First-principles data

Y4GaSi3 [Pmm2] by DFT-r2SCAN => G 64.6 GPa, E-modulus 156 GPa, Poisson's ratio σ 0.20, ρ 4.75 g/cc, modulus of hydrostatic compression 87.5 GPa, A_U 0.31
Ca₃PdPt₂ [Cmmm] by DFT-r2SCAN => G 25.3 GPa, E-modulus 68.0 GPa, Poisson's ratio σ 0.34, ρ 8.12 g/cc, modulus of hydrostatic compression 72.8 GPa, A_U 0.78
Y₂CoC [Immm] by r²SCAN+rVV10 => G 40.6 GPa, E-modulus 102 GPa, Poisson's ratio σ 0.26, ρ 5.10 g/cc, modulus of hydrostatic compression 66.1 GPa, A_U 1.4
Ba₈IrPt₂Ag [P2/m] by DFT-r2SCAN => G 9.6 GPa, E-modulus 25.2 GPa, Poisson's ratio σ 0.31, ρ 5.54 g/cc, modulus of hydrostatic compression 22.0 GPa, A_U 0.45